formula & system & method & remark & lattice thermal conductivity κL at 200 K [W/(m K)] & lattice thermal conductivity κL at 400 K [W/(m K)] & lattice thermal conductivity κL at 600 K [W/(m K)] \\
\hline
4H-silicon carbide & tin atom occupying a carbon lattice site (Sn_C), 4H, hex. C site, net charge +2, 1E+20 defects/cc, excl. free-carrier scattering, orientation avg. & PBEsol (partly with r2SCAN force constants) + T-matrix and Boltzmann transport & the same calculation in r2SCAN missed its lab check on dopants that give free carriers; the defect's scattering is probably a little low; rough, as its electronic state depends on the k-points; the force constants are rough; sensitive to a small gap between the defect's levels & 133 & 79.3 & 60.6 \\